Computed values

compound & symmetry & system & theory & theoretical direct band gap [eV] & measured \\
\hline
Cu$_{2}$TiTe$_{3}$ & No. 44 & - & HSE06 hybrid DFT & 1.179 & - \\
galena (PbS) & Fm-3m & +1.5% shear strain between [110] and [001] & HSE06 hybrid DFT & 0.781 & unstrained PbS (rocksalt, Fm-3m): smallest direct gap 0.41 eV (300 K, direct) \\